DFT results

* orthorhombic Ag$_{3}$PS$_{4}$ (Pmn2$_{1}$, no. 31), H in an interstitial position ($\mathrm{H_{i}}$): the study of a defect (r²SCAN, against HSE06's band edges) E$_{f}$(defect) at E$_{F}$ = (E$_{V}$ + E$_{C}$)/2 for the most favorable chemical potentials 1.53 eV